Calculated properties

Calculations on Sn3SiC6 (R3m) with TPSS yield a density of states within about 0.2 eV of the Fermi level of 0.202 states/eV per atom.
Calculations on Ca2Au4GaGe3 (calcium gold gallium germanide) (P-4m2, #115) ([001] axis strained uniaxially by -0.5%) with r²SCAN yield a density of states within about 0.2 eV of the Fermi level of 0.396 states/eV per atom.
Calculations on Ti4GaC2Se (P-6m2) with LDA yield a density of states within about 0.2 eV of the Fermi level of 0.278 states/eV per atom.
Calculations on the Mn-Fe-Pt-Ni compound Mn2Fe3Pt2Ni3 (P4/mmm, #123) with r²SCAN (remark: doubtful) yield a density of states within about 0.2 eV of the Fermi level of 0.620 states/eV per atom, a spin polarisation near the Fermi level of 6.06 %, a shear modulus (Hill average) of 74.95 GPa, a Young's modulus (Hill average) of 196.7 GPa, an elastic constant C11 of 284.4 GPa and an elastic constant C12 of 76.01 GPa.
Calculations on Mo2SnS2Se4 (P3m1, #156) with rev-vdW-DF2 yield a density of states within about 0.2 eV of the Fermi level of 0.329 states/eV per atom.
With HSE, we obtain for Au2SnSb (gold tin antimonide) (P4/mmm, #123) (under uniaxial strain of +1.6% in the [110] direction, other dimensions fixed) a density of states within about 0.2 eV of the Fermi level of 0.392 states/eV per atom and a mean Fermi velocity of 12.48 10⁵ m/s.
With optB88-vdW, we obtain for RbGeO (I4/mmm, #139) (at p = 1 GPa) a density of states within about 0.2 eV of the Fermi level of 0.186 states/eV per atom.
Calculations on MgCu5Sn (P4/mmm) (on the lattice of MgPt5Sn) with rVV10 yield a density of states within about 0.2 eV of the Fermi level of 0.384 states/eV per atom.
Calculations on Ti2VNi3 (R-3m) (on the lattice of Zr2VNi3) with r²SCAN yield a density of states within about 0.2 eV of the Fermi level of 1.387 states/eV per atom.
Calculations on SnSe (tin selenide) (P-6m2, #187) with GGA-PBEsol yield a density of states within about 0.2 eV of the Fermi level of 0.323 states/eV per atom, a mean Fermi velocity of 6.805 10⁵ m/s, a shear modulus (Hill average) of 14.10 GPa, a Young's modulus (Hill average) of 38.52 GPa, an elastic constant C11 of 48.97 GPa and an elastic constant C12 of 34.80 GPa. In the lab, SnSe (Pnma) shows a shear modulus of 9.7 GPa (ultrasonic pulse echo). In the lab, SnSe (α, Pnma) shows a Young's modulus of 39 GPa.
Calculations on PdCu2F5 (palladium copper fluoride) (C2/m, #12) (with the lattice vectors of PdAg2F5) with vdW-DF-cx (remark: doubtful: the average over energy may be far from the value at the Fermi level itself, and can even change the other way) yield a density of states within about 0.2 eV of the Fermi level of 0.465 states/eV per atom.
Calculations on the Mo-Ru-Zn compound MoRu2Zn (Fm-3m, #225) with vdW-DF3-opt1 yield a density of states within about 0.2 eV of the Fermi level of 0.259 states/eV per atom, a mean Fermi velocity of 4.722 10⁵ m/s, a shear modulus (Hill average) of 97.34 GPa, a Young's modulus (Hill average) of 260.2 GPa, an elastic constant C11 of 366.6 GPa and an elastic constant C12 of 215.3 GPa.